Calculated properties

compound  symmetry  functional  quasiparticle band gap from QSGW including vertex corrections [eV]  vertex-corrected QSGW direct band gap [eV]
MgH2  Pa-3  QSGW with the vertex  5.01  5.67
NaGa3(N3)N3  Pmn21  QSGW with the vertex  4.41  4.41